First-principles data

Formula  Space group  Case  Method  Defect formation enthalpy ΔHf [eV]
SrPt3P  Pm  neutral phosphorus vacancy, 30-atom cell, from the pure elements  r2SCAN+rVV10  2.49